{"formula": "La2Pt4Ga3As", "sg": "P-4m2", "xc": "DFT (r2SCAN)", "bare intraband plasma frequency ħω_p [eV]": 4.06, "smallest principal Drude plasma energy ħω_p [eV]": 1.75, "first (lowest) plasmon energy [eV]": 12.67, "quasi-static Q_LSPR (−ε1/ε2) at 633 nm": 0.28, "absorptance averaged over the solar spectrum in the opaque limit [%]": 40, "visible light transmission (VLT) through a 10 nm film [%]": 32}
{"formula": "CaHfBi2", "sg": "R-3m", "xc": "hybrid DFT (HSE06)", "bandgap calculated with spin–orbit coupling (SOC) [eV]": 0.00}